PdSn<sub>2</sub>SrZn, (100) film, ~9 Å thick, indexed on the ordered crystal's axes; DFT-LDA; work function φ: 3.8 eV
C<sub>4</sub>Hf<sub>2</sub>TaV (11-20) surface [R-3m, rhombohedral], t<sub>film</sub> = 4.7 Å; hybrid DFT (HSE06); work function φ: 3.9 eV
Al<sub>2</sub>CaGa (001) surface [Pnma, orthorhombic], t<sub>film</sub> = 11.3 Å; r2SCAN+rVV10; work function φ: 3.8 eV
Al<sub>2</sub>CoTi, (11-20) film, thickness: approx. 8 Å, indexing: ordered cell, substitution: Ge for outermost Al; DFT (PBEsol); work function φ: 3.9 eV
ScV2 [I4/mmm], (110) surface, 6.7 Å film; DFT-LDA; work function φ: 4.2 eV
B<sub>2</sub>Pt<sub>3</sub> (10-10) surface [R-3c, rhombohedral], t<sub>film</sub> = 6.8 Å; hybrid DFT (HSE06); work function φ: 5.2 eV
RhW (101) surface [P4/mmm, tetragonal], t<sub>film</sub> = 8.9 Å; DFT (r2SCAN); work function φ: 5.1 eV
PtRh<sub>4</sub>Ti<sub>5</sub> (110) surface [P4/mmm, tetragonal], t<sub>film</sub> = 8.2 Å; hybrid DFT (HSE06); work function φ: 4.3 eV
GeSiTa<sub>4</sub> (101) surface [P4/mcc, tetragonal], t<sub>film</sub> = 3.9 Å; r2SCAN+SOC; work function φ: 4.2 eV
C54 Al<sub>2</sub>Ru (001) surface, t<sub>film</sub> = 11.0 Å; HSE12s (remark: doubtful); work function φ: 4.5 eV
CrTi<sub>2</sub>Zn (110) surface [P4/mmm, tetragonal], t<sub>film</sub> = 10.8 Å; DFT-LDA; work function φ: 4.6 eV
Mg<sub>2</sub>PtSiSr (100) surface [I4mm, tetragonal], t<sub>film</sub> = 6.6 Å; DFT (PBEsol); work function φ: 3.4 eV
MoNTa (101) surface [P4/nmm, tetragonal], t<sub>film</sub> = 5.7 Å; r2SCAN+SOC; work function φ: 4.6 eV
FeAs (iron arsenide), (001) film, ~9 Å thick, outermost As replaced by Bi; DFT (PBEsol); work function φ: 4.3 eV
Ga<sub>3</sub>Mg (111) surface [Pm-3m, cubic], t<sub>film</sub> = 7.2 Å; hybrid DFT (HSE06); work function φ: 4.0 eV
In<sub>2</sub>IrRh (110) surface [Fm-3m, cubic], t<sub>film</sub> = 6.8 Å; DFT (PBEsol); work function φ: 4.8 eV
Bi<sub>2</sub>I<sub>2</sub>STe, I-site Se (site 2 of 2) in a sheet, 1 in every 12 substituted; hybrid DFT (HSE06) (remark: doubtful); work function φ: 6.5 eV
Mo<sub>5</sub>TaW<sub>4</sub> (101) surface [P4/mmm, tetragonal], t<sub>film</sub> = 9.3 Å; DFT (PBEsol); work function φ: 4.0 eV
Pd4Au3, (001) film, about 10 Å thick ({110} on the underlying cubic axes); OFR2; work function φ: 4.7 eV
Hf2Zr2S5Te3, As substituting for S (site 3 of 5) in a sheet, 1 in 15; DFT (PBEsol) (remark: doubtful); work function φ: 5.3 eV
FePtNi2 [I4/mmm], (100) surface, 3.6 Å film; hybrid DFT (HSE06) (remark: doubtful: the cells may be in different spin or electronic states, so their differences needn't come from the stated change); work function φ: 4.4 eV
S<sub>2</sub>Sc<sub>3</sub>Se<sub>2</sub> (001) surface [C2/m, monoclinic], t<sub>film</sub> = 12.8 Å; mTASK; work function φ: 3.6 eV
CaIrSr<sub>2</sub> (010) surface [Pnma, orthorhombic], t<sub>film</sub> = 14.5 Å; DFT (r2SCAN) (remark: doubtful: the k-mesh, or the interpolation on it, may be too coarse); work function φ: 2.5 eV
TaO (tantalum monoxide) [Pm-3m, cubic], (110) facet, t<sub>film</sub> = 12.8 Å; DFT (r2SCAN); work function φ: 3.4 eV